First-principles data

compound & space group & case & functional & density of states within about 0.4 eV of the Fermi level [states/eV per atom] \\
\hline
HfSnS₂Te₂ & P3m1, no. 156 & Te(S) (q = 0) (next to 3 Hf), 24-atom simulation cell & rVV10 & 0.360 \\
scandium molybdenum arsenide Sc₆MoAs₂ & P6̄2m, no. 189 & Lu(Sc) (12-fold site), on 1 of 18 sublattice sites & r2SCAN+rVV10 & 0.657 \\